First-principles data

LuLa3O6 (R3, no. 146) | r2SCAN | net magnetic moment μ: 0.0 μB per atom
CoY (I4_1/amd, no. 141) | r2SCAN | net magnetic moment μ: 0.0 μB per atom; vs experiment: CoY (amorphous): saturation moment per atom = 0.3 μB (film, 4.2 K)
LiNi2Fe3O10B2 (Pbam, no. 55) | r2SCAN+U | net magnetic moment μ: 0.0 μB per atom
Ta3GaN6 (Cm, no. 8) | r2SCAN | net magnetic moment μ: 0.0 μB per atom
Zn6MoNb2 (R-3m, no. 166) | r2SCAN | net magnetic moment μ: 0.0 μB per atom
ZrHfSe2 (Pmma, no. 51) | r2SCAN+rVV10 | net magnetic moment μ: 0.0 μB per atom
Sb2B3N3TeI (P321, no. 150) | r2SCAN+rVV10 | net magnetic moment μ: 0.0 μB per atom
AlCo2LaO5 (P6_3/mmc, no. 194) | r2SCAN+U | net magnetic moment μ: 0.0 μB per atom